First-principles data

compound  space group  system  functional  remark  calculated Eg [eV]
Al₂SrH₂  P3̄m1  (112̄0) facet, 6.8 Å thick film  HSE06  -  0.00
CaPb4S5  Immm  (001) surface, 10.4 Å film  SG4  -  0.60
MgNi4As2  P42/mnm  (001) surface, 3.7 Å film  HSE06  -  0.00
Ga₃AlSe₂S₂Te₂  P1  -  HSE06  -  2.77
Hf3TiBr10I2  Cm  -  HSE06+D3(BJ)  -  0.72
SnAu₉  C2/m  -  r²SCAN  -  0.00
MoZnN₂  P6₃/mmc  (112̄0) facet, 5.8 Å thick film  HSE06  -  0.80
ZrSeTe  P63mc  sheet, 2 layers  mBEEF  doubtful: the gap is so narrow that the bands may be crossed or inverted  0.12